Calculated properties

When the Fe_{Ga}–P_{N} pair in α-gallium mononitride (charge -1, spin 2, about Cs symmetry, nucleus: Fe with 3 N at 1.99 to 2.07 Å and 1 P at 2.25 Å, part of the defect and with the most spin) is calculated with DD-PBE0 on HSE06 geometries, the local spin population from Voronoi analysis is 3.483 electrons.
We ran LAK on r²SCAN geometries on an In atom (with a share of the trapped electrons; neighbours O at 2.12, 2.14, 2.20, 2.24 and 2.36 Å; nearest metal Ga at 3.08 Å; 2.83 Å from the defect) at interstitial H (charge -1; as a hydroxyl; nearest metals In at 2.5 Å, Ga at 2.7 Å, In at 2.8 Å, In at 2.8 Å and Ga at 2.9 Å) in amorphous indium gallium oxide with an atomic In:Ga ratio of 2:1 (remark: such values missed their lab check, which had only other elements; a learned potential made the glass; it may ionize in a larger cell; metals trap two of the electrons, and in HSE06 such forms are almost never as stable as charge +1; includes a lasting rearrangement of the glass) and found that its ¹¹⁵In C_Q is 210 MHz and its quadrupole asymmetry parameter η is 0.78.
When the band of the antisymmetric N-H stretch of hydrogen-bonded NH2 bonded to Si (one mode per cell) at the reacting site after the step N-H* + HfCl4 → N-HfCl3* + HCl on (10-10)-oriented β-Si₃N₄ with 4.5 NH₂ and 4.5 NH surface species per nm² (cell area 1.3 nm²) is calculated with PBEsol (remark: the product may have lower forms), the mean internuclear distance r of the bonds taking part in the stretch is 1.028 Å.
We ran optB88-vdW on rev-vdW-DF2 geometries on an ordered monolayer of the phosphonic acid C7H9O3P (R-PO(OH)2 → RPO3H* + ½ H2, R = benzyl) on bare Au(111) (4.58 molecules per nm², 2 per cell) (remark: this kind of calculation missed its lab check; such changes were mostly too negative; noisy by about 0.05 eV; without the herringbone reconstruction) and found that its work function shift relative to the uncoated surface is -0.24 eV.
We ran HISS on N at an O vacancy near the interface of SiO₂ with the polar faces of 4H-SiC (a-SiO₂, 0.9 Å from interface 1 with the Si-terminated (0001) face of 4H-SiC) (remark: one site in one model; not checked against measurements) and found that its energy change on passivation with the atomic chemical potential set by N₂ molecules and the Fermi level at the center of the 4H-SiC bandgap (negative if energy is released) is -0.87 eV and its ΔEr of passivation by NH₃ releasing 3/2 H₂ (ΔEr < 0 exothermic), EF = midgap of 4H-SiC is 0.35 eV.
When Zr–O bond cleavage in Zr(OH)₃-OZr(OH)₃ (a cluster model of ZrO₂) by HF₂⁻ in aqueous solution (3 additional explicit H₂O, etchant at 1 mol L⁻¹, path starting with binding of the new group at the metal center) is calculated with ωB97M-V/C-PCM//B3LYP-D4 (remark: this method missed its lab check; includes the metal's uptake of water; the metal may hold too few waters; forms with a further bridge, which can be much lower, were left out), the relative Gibbs energy of the pre-reactive complex (25 °C, separated reactants as zero) is -92.9 kJ/mol, the Gibbs energy of activation Δ‡G for TS1 measured from the isolated reactants (formation of the Zr-F bond, 25 °C) is -77.2 kJ/mol, the Gibbs free energy of the first intermediate (bond intact, new non-water ligand on the metal) relative to the separated reactants at 25 °C is -163.4 kJ/mol, the ΔG of TS2 vs. separated reactants (Zr–F formation, 25 °C) is -140.1 kJ/mol, the Gibbs free energy change at 25 °C from the separated reactants to the second intermediate, with the bond intact and a new non-water ligand on the metal center is -206.2 kJ/mol and the Gibbs energy of the third transition state relative to the separated reactants (Zr-O forms and Zr-O breaks, 25 °C) is -161.4 kJ/mol.
When gaseous AlH2(vinyl) (name: dihydrido(vinyl)aluminium) is calculated with binary-encounter-Bethe (BEB) theory on G0W0 levels//ωB97X-D3(BJ) (remark: not checked against measurements), the Maxwell-averaged electron ionisation rate coefficient ⟨σv⟩ at Te = 2 eV is 2.6e-16 m³/s, the Maxwell-averaged electron ionisation rate coefficient ⟨σv⟩ at Te = 3 eV is 2.2e-15 m³/s, the Maxwell-averaged electron ionisation rate coefficient ⟨σv⟩ at Te = 5 eV is 1.4e-14 m³/s and the Maxwell-averaged electron ionisation rate coefficient ⟨σv⟩ at Te = 10 eV is 7.2e-14 m³/s.
We ran r²SCAN+rVV10//rev-vdW-DF2 on the reaction HfCl4(g) + 3 SiH4(g) → HfSi(s) + 2 SiCl2(g) + 6 H2(g) (remark: this method missed its lab check, putting depositions too far uphill) and found that its electronic energy change of the reaction, ΔE is 4.08 eV, its reaction Gibbs energy at 200 °C with all gaseous species at partial pressures of 1 bar is 1.57 eV, its reaction Gibbs energy at 300 °C with all gaseous species at partial pressures of 1 bar is 1.10 eV and its reaction Gibbs energy at 400 °C with all gaseous species at partial pressures of 1 bar is 0.62 eV.
We ran r2SCAN on a Zn atom (bonded to 4 O; 2.75 Å from the defect) at an O vacancy holding one H (charge +1; as H on metal; the missing O was bonded to 1 Ga and 2 Zn; nearest metals Zn at 1.7 Å, Zn at 1.9 Å, Ga at 2.4 Å, Zn at 2.8 Å and Zn at 2.8 Å) in amorphous gallium zinc oxide with an atomic Ga:Zn ratio of 1:5 (remark: not checked against measurements; a learned potential made the glass; without the cell's charged background, about 0.2 eV higher per unit of positive charge; with the core hole its sign may differ) and found that its initial-state ΔBE(Zn 1s) vs. the Zn mean in the defect-free film is -0.13 eV and its initial-state contribution to the Zn 1s binding energy shift, referenced to the same atom with no defect present is 0.18 eV.
We ran collision-limit rate theory on PW6B95-D3(BJ)//ωB97X-D3(BJ) on the gas-phase protolysis Ru(NH2)2Cl2 + NH3 → Ru(NH2)3Cl + HCl (remark: the same calculation in ωB97M-V missed its lab check on rates; no saddle was found, and the real rate may be far lower; the pair may be trapped as a complex) and found that its log10 of an upper limit on the rate constant (cm³ molecule⁻¹ s⁻¹) at 100 °C in the high-pressure limit is -16.9, its log10 of an upper limit on the rate constant (cm³ molecule⁻¹ s⁻¹) at 200 °C in the high-pressure limit is -15.4, its log10 of an upper limit on the rate constant (cm³ molecule⁻¹ s⁻¹) at 300 °C in the high-pressure limit is -14.3 and its log10 of an upper limit on the rate constant (cm³ molecule⁻¹ s⁻¹) at 400 °C in the high-pressure limit is -13.6.
When the aqueous Sn(OH)-OSnOH + HF reaction (Sn–O cleavage, SnO cluster model) (3 additional explicit H₂O, etchant at 1 mol L⁻¹, path starting with binding of the new group at the metal center) is calculated with ωB97M-V/SMD//B3LYP-D4 (remark: this method missed its lab check; no saddle was found, so a constrained structure stands in for it; includes the metal's uptake of water; the metal may hold too few waters; forms with a further bridge, which can be much lower, were left out), the Gibbs free energy of TS2 (Sn–O bond cleavage) relative to the separated reactants at 25 °C is -81.7 kJ/mol.
We ran r²SCAN+rVV10 on the reaction W-O + NH3 → W-NH2 + H-O of one molecule with one W-O bond in amorphous-phase WO₃ (one bond chosen as representative, 1.93 Å long, coordination 6 O at the attacked W and 2 W at the leaving O, angle at that O 109°) (remark: a learned potential made the glass; its cells are open ones, with large voids; the attacked bond doesn't fully break) and found that its ZPE correction to the TS energy (relative to the gas-phase molecule and the empty glass) is 0.00 eV and its ZPE correction to the reaction energy (from the gas-phase molecule and pristine glass) is 0.10 eV.
When an ordered monolayer of the phosphonic acid C8H19O3P (R-PO(OH)2 → RPO3H* + H*, R = octyl, H* on a surface anion) on unpassivated (110) face of rutile-structured SnO₂ is calculated with BEEF-vdW on rev-vdW-DF2 geometries (remark: not checked against measurements; sensitive to the slab's thickness; a small difference, which magnifies errors; at one density or more, a proton has passed between the heads, so the equation gives their average form; at one density or more, protons moved, so the layer isn't quite the equation's product), the differential reaction energy per molecule from 2.33 to 3.11 molecules/nm² (negative = favorable) is -2.2 eV.
We ran DD-r²SCAN on the Mg_{Al}–Si_{Al} pair in corundum (aluminum(III) oxide) (lowest-energy structure taken separately for each charge) (remark: the pair may not be bound; its two charges lie on unlike sites or axes; not checked against measurements) and found that its (2−/0) defect level above the top of the valence band is 8.75 eV, its dε(0/-2)/dP, referenced to the VBM is 40 meV/GPa and its rate of change with pressure of EC − ET for the (0/-2) level is 10 meV/GPa.
When a regular Si-O bond near the o-Hf₀.₅Zr₀.₅O₂(100)/a-SiO₂ interface (0.6 Å into the amorphous SiO2 from interface 1, total charge 0, reaction: Si-O + HCl → Si-Cl + H-O) is calculated with r²SCAN + harmonic transition-state theory (remark: one path at one site in one model; only H's modes are counted, with one too many at the saddle; no tunnelling; not checked against measurements), the forward-rate isotope ratio, H over D, at T = 125 °C is 0.5, the forward-rate isotope ratio, H over D, at T = 400 °C is 0.7, the H/D KIE for the reverse step at 125 °C is 1.1 and the H/D KIE for the reverse step at 400 °C is 1.1.
We ran LAK on r²SCAN geometries on an O atom (bonded to 4 Zn; 3.96 Å from the defect) at an O vacancy (charge +2; the missing O was bonded to 4 Zn; nearest metals Zn at 1.8 Å, Zn at 2.1 Å, Zn at 2.4 Å, Zn at 2.5 Å and Ga at 3.0 Å) in amorphous gallium zinc oxide with an atomic Ga:Zn ratio of 1:1 (remark: such values missed their lab check; a learned potential made the glass) and found that its ¹⁷O quadrupolar coupling constant C_Q is 2.94 MHz.
When a Ga atom (neighbours O at 1.84, 1.92, 1.95 and 2.09 Å; H at 1.63 Å; nearest metal Ga at 3.02 Å; 1.63 Å from the defect) at an O vacancy holding two H (charge 0; as two H on metals; the missing O was bonded to 2 In and 1 Ga; nearest metals Ga at 1.7 Å, In at 2.2 Å, In at 2.2 Å, In at 3.6 Å and Ga at 3.7 Å) in amorphous indium gallium oxide with an atomic In:Ga ratio of 1:1 is calculated with r2SCAN (remark: such values missed their lab check; a learned potential made the glass), the nuclear quadrupole coupling constant C_Q of ⁷¹Ga is -18.6 MHz and the quadrupole asymmetry parameter η is 0.69.
When the etch step (*Ge)2(*GeH)Ge(SH) + HF(g) + H2O(g) → (*Ge)2(*GeH)GeF + H2O(g) + H2S(g) (HF replacing SH, with H2O as the proton's relay) on SH,H-co-terminated Ge(100)-(2×1), one SH and one H per dimer, with same-side placement of every SH in the row (one Ge atom whose starting neighbours are S at 2.26, Ge at 2.45, Ge at 2.46 and Ge at 2.50 Å, A = 1.28 nm²) is calculated with r²SCAN+rVV10, the r(Ge-F) at the TS, bond formed is 1.89 Å, the r(O-H) at the TS, bond formed is 0.99 Å, the r(S-H) at the TS, bond formed is 1.64 Å, the fluorine-hydrogen distance in the transition-state geometry, for the bond that breaks is 1.70 Å, the oxygen-hydrogen distance in the transition-state geometry, for the bond that breaks is 1.22 Å and the germanium-sulfur distance in the transition-state geometry, for the bond that breaks is 2.61 Å.
We ran HSE06-D3(BJ)//r²SCAN+rVV10 on the etch step (*Ge)(*GeH)(*Si)SiH → the surface without it + SiH2(g) (SiH2 leaving, with its neighbour's H) on hydrogen-passivated Si₀.₅Ge₀.₅(100)-2×1 surface with a single H bonded to every dimer atom (at the Si that starts bonded to H at 1.49, Si at 2.36, Ge at 2.40 and Ge at 2.45 Å, whose 2.40 Å bond breaks, whose 2.36 Å bond breaks, whose 2.45 Å bond breaks, 1.22 nm² cell) (remark: r2SCAN+rVV10 missed its lab check on desorption; for the first to leave a perfect terrace; one random arrangement of the alloy; other bonds change too) and found that its reaction energy to separated products is 5.88 eV.
When the band of the O-C stretch of CH3 bonded to O (3 modes per cell) at the reacting site after the step O-H* + Si(nPr)(OMe)3 → O-Si(nPr)(OMe)2* + MeOH on OH-terminated amorphous SiO₂ (4.1 OH nm⁻²) (cell area 1.5 nm²) is calculated with PBEsol (remark: not checked against measurements; one small patch, and a learned potential made the glass; another conformer than in r2SCAN+rVV10; the product may have lower forms; rough, from few k-points), the per-cell infrared absorption intensity summed over x and y in the surface plane is 520 km/mol.
When tetragonal (P42/nmc) HfO2 with Sc on 12.5% of the cation sites and W on 6.25% of the cation sites (stress-free, one quasi-random Hf26Sc4W2O64 cell) is calculated with HSE06 (remark: not checked against measurements; the tetragonal cell is distorted, and is tetragonal only on average), the shortest edge length of the pseudo-cubic unit cell is 5.051 Å, the intermediate pseudocubic lattice constant is 5.081 Å and the longest pseudocubic lattice parameter is 5.222 Å.
When BaTiO₃ (perovskite, 8 f.u. cell, 4 Pb in place of Ba) (SG P42mc, 1 SQS cell, unstressed) is calculated with r²SCAN+rVV10 (remark: not checked against measurements), the effective coordination number (ECoN) of Pb is 8.6, the Δr_max(Pb) from the ideal site is 0.44 Å, the mean Ti–X distance (X = bonded atom) is 1.934 Å, the d_min of Ti bonds is 1.794 Å, the effective coordination number (ECoN) of Ti is 5 and the Δr_max(Ti) from the ideal site is 0.25 Å.
When one F atom on a free-standing h-BN sheet, one layer thick, with a Stone–Wales bond-rotation defect (relaxed defect asymmetric between its two sides, one designated the upper) is calculated with transition-state theory on r²SCAN+rVV10 (remark: not checked against measurements; bonds of the sheet break open; the atom heals the defect; rough, by a factor of ten or more; no tunnelling), the log10 of the hopping rate through the sheet in s⁻¹ from the landing site of a guest approaching from above, 25 °C is -46.8, the log10 of the prefactor for crossing the barrier through the sheet in s⁻¹ (from where it lands from above, 25 °C) is 12.2, the log10 of the hopping rate through the sheet in s⁻¹ from the landing site of a guest approaching from above, 400 °C is -13.8 and the log10 of the prefactor for crossing the barrier through the sheet in s⁻¹ (from where it lands from above, 400 °C) is 12.3.
We ran rev-vdW-DF2 on the reaction CoCl2* → CoCl* + Cl* on Co/Si-terminated CoSi(100) precovered with 8.5 Cl per nm² (1.17 nm² cell) (remark: this method missed its lab check on clean surfaces' barriers; the surface itself rearranges; the layer rearranges into a higher form than its reference, and a lower one may exist; an adsorbed state may be short-lived; the barrier may be too high, as the path starts above the reactants' lowest state; only an estimate, as no saddle converged) and found that its energy barrier for the surface reaction from the adsorbed initial state is 0.97 eV.